DFT results

Within DFT (PBEsol), Co4Cu3 in I4/mmm (-1% uniaxial strain along [100]) is found to have an electronic density of states near the Fermi level (within about 0.2 eV) of 0.944 states/eV per atom, a spin polarisation near the Fermi level of -64.03 %, a maximum site-projected spin moment of 1.544 Bohr magnetons, an E_strained − E_unstrained of 0.745 meV per atom and a uniaxial stress σ (positive in tension) of -1.904 GPa.

La₄IrSeS₂ in P2/m, monoclinic (+1.2% uniaxial strain along [001]) was studied in DFT (PBEsol), where its electronic density of states near the Fermi level (within about 0.2 eV) equals 0.741 states/eV per atom, its E_strained − E_unstrained equals 0.840 meV per atom and its uniaxial stress σ (positive in tension) equals 0.938 GPa.

Within r2SCAN+D3(BJ), MoS2 in R-3m is found to have an electronic density of states near the Fermi level (within about 0.2 eV) of 0.412 states/eV per atom and an average vF of 4.112 10⁵ m/s.

Within r2SCAN meta-GGA, Fe₄Ir in I4/m, tetragonal (-2.4% biaxial strain in the (100) plane) is found to have an electronic density of states near the Fermi level (within about 0.2 eV) of 0.553 states/eV per atom, a spin polarisation near the Fermi level of 8.16 % and a maximum site-projected spin moment of 2.759 Bohr magnetons.

NiGe in I4/mmm, tetragonal was studied in SCAN, where its electronic density of states near the Fermi level (within about 0.2 eV) equals 0.432 states/eV per atom and its average vF equals 6.136 10⁵ m/s.

LiAg₃ in Pm3̄m, cubic was studied in r2SCAN meta-GGA (remark: doubtful), where its electronic density of states near the Fermi level (within about 0.2 eV) equals 0.274 states/eV per atom.

Within revTPSS, HfNbS₃Te in P3m1, trigonal (+0.75% uniaxial strain along [1-100]) (remark: doubtful) is found to have an electronic density of states near the Fermi level (within about 0.2 eV) of 0.547 states/eV per atom.

In experiments on Mn3Si (Fm-3m), the ordered moment is 0.19 μB (DO3, for Mn, A,C site). Within r2SCAN+SOC, D03 Mn₃Si is found to have an electronic density of states near the Fermi level (within about 0.2 eV) of 0.453 states/eV per atom, a maximum site-projected spin moment of 1.703 Bohr magnetons and a max. abs. orbital moment on a single atom of 0.016 Bohr magnetons.

Cu₃Al₅ in C2/m, monoclinic (at 4 GPa) was studied in MVS, where its electronic density of states near the Fermi level (within about 0.2 eV) equals 0.293 states/eV per atom.

Ga₂AlPTe₃ in Cm, monoclinic (on the lattice of Ga2AlPSe3) was studied in TM, where its electronic density of states near the Fermi level (within about 0.2 eV) equals 0.053 states/eV per atom.

Ti₂AlC MAX phase (-1% uniaxial strain along [0001]) was studied in MS-PBEl, where its electronic density of states near the Fermi level (within about 0.2 eV) equals 0.326 states/eV per atom.

Hf3SSe3Te2 in P3m1 was studied in LDA+SOC, where its electronic density of states near the Fermi level (within about 0.2 eV) equals 0.244 states/eV per atom.

SrCaFeGeO₆ in F4̄3m, cubic was studied in LDA (VWN), where its electronic density of states near the Fermi level (within about 0.2 eV) equals 0.353 states/eV per atom, its spin polarisation near the Fermi level equals -46.40 % and its maximum site-projected spin moment equals 2.772 Bohr magnetons.

Within HSE06 hybrid DFT, Mn₂MoN in R3m, rhombohedral is found to have an electronic density of states near the Fermi level (within about 0.2 eV) of 0.407 states/eV per atom, a spin polarisation near the Fermi level of 4.44 % and a maximum site-projected spin moment of 2.997 Bohr magnetons.

Within DFT (PBEsol), Ta4O5 in I4/m is found to have an electronic density of states near the Fermi level (within about 0.2 eV) of 0.274 states/eV per atom.

Within HSE12s, UCuP₂ in I4/mmm, tetragonal (+4.5% biaxial strain in the (001) plane, other dimensions held) is found to have an electronic density of states near the Fermi level (within about 0.2 eV) of 0.194 states/eV per atom, a spin polarisation near the Fermi level of 18.90 % and a maximum site-projected spin moment of 1.899 Bohr magnetons.